DFT results

Compound & Symmetry & System & Theory & Lowest zone-centre optic mode frequency (negative when imaginary) [cm-1] \\
\hline
ordered Ga0.5Al0.5BSb2 & Pmm2, no. 25 & +3% biaxial strain in the (001) plane, other dimensions held & PBEsol & 65.66 \\